DFT results

Task: estimate the HSE06 hybrid DFT result for F-decorated O vacancy near the interface of amorphous HfO2 on amorphous InGaZn4O7 (a-InGaZn4O7 side of interface 1, d = 2.7 Å) (remark: one site in one model; not checked against measurements).
Answer: dissociation energy for release of a free F atom, defect charge q = +1 in both initial and final states 5.61 eV

Q: What does HISS give for a Si dangling bond (backed by three Si, a model of the Pb1 centre) with added F near the interface of nitrided-SiO2/Si(001) (located in Si, interface 2 at a distance of 0.6 Å) (remark: one site in one model; the site was built around H, so may be tight; a lower structure may be missing; not checked against measurements)?
A: The dissociation energy for release of a free F atom, defect charge q = 0 in both initial and final states is 5.79 eV, the energy required to remove F as a free atom with E_F at the top of the Si valence band is 5.79 eV, the energy gained on binding a free fluorine atom when the Fermi level lies at silicon mid-gap is 5.79 eV and the E_b vs. free F atom (E_F = E_C of Si, positive if bound) is 5.62 eV.